A neutral In vacancy (next to 3 As and 1 Sb) in In8PAs6Sb (Fmm2) (32-atom cell, from the pure elements) was studied in r²SCAN+D3(BJ)-ATM (remark: doubtful), where its defect formation enthalpy ΔHf equals 3.32 eV.

Within GGA-PBEsol, neutral V(Mg) (next to 9 Mg and 3 Ni) in intermetallic Mg₅Ni (#189) (supercell of 36 atoms, under nickel-rich conditions) is found to have a defect formation enthalpy ΔHf of 1.06 eV.

Within PET-OMat-S (machine-learned potential), a neutral V vacancy in VB3 (C2/m) (24-atom cell, V-rich) is found to have a defect formation enthalpy ΔHf of 3.94 eV.

Within GGA-PBEsol, neutral Scᵢ in Sc₂Mn₂CSi₂ (#139) (supercell size: 35 atoms, reference: pure elements) is found to have a defect formation enthalpy ΔHf of 3.52 eV.

Neutral Seᵢ in ordered Cd₀.₅Zn₀.₅Se (#122) (supercell size: 32 atoms, reference: pure elements) was studied in SevenNet-0 (machine-learned potential), where its defect formation enthalpy ΔHf equals 1.45 eV.

Within GGA-PBEsol, neutral W(Ta) (site 2 of 2) in ordered TaW₁.₅Mo₀.₅N₃ (#8) (supercell size: 36 atoms, reference: pure elements) is found to have a defect formation enthalpy ΔHf of 1.94 eV.

Within r²SCAN, neutral V(Te) (site 1 of 2) in ordered ZnS₀.₇₅Te₀.₂₅ (#8) (supercell size: 32 atoms, reference: pure elements) is found to have a defect formation enthalpy ΔHf of 2.84 eV.

Within r²SCAN, neutral V(Zn) (site 2 of 2) in magnesium zinc sulfide MgZn₂S₃ (#186) (supercell size: 36 atoms, reference: pure elements) is found to have a defect formation enthalpy ΔHf of 4.83 eV.

Neutral Hf(Bi) in intermetallic Hf₃Zr₃ZnBi₂ (#157) (supercell size: 27 atoms, reference: pure elements) was studied in optB88-vdW (remark: doubtful: it includes the strain energy of another functional's geometry), where its defect formation enthalpy ΔHf equals 2.24 eV.

Within GGA-PBEsol, neutral V(Hf) (site 2 of 2) in ordered Hf₀.₈Zr₀.₂C (#139) (supercell size: 50 atoms, reference: pure elements) is found to have a defect formation enthalpy ΔHf of 9.66 eV.

Within N12, neutral V(Bi) (site 2 of 3) in intermetallic Cs₄TlBi₃ (#25) (supercell size: 32 atoms, reference: pure elements) (remark: doubtful: it includes the strain energy of another functional's geometry) is found to have a defect formation enthalpy ΔHf of 1.25 eV.

Within GGA-PBEsol, a neutral Nb vacancy in Nb2PtGa3 (P63/mmc) (36-atom cell, from the pure elements) is found to have a defect formation enthalpy ΔHf of 2.90 eV.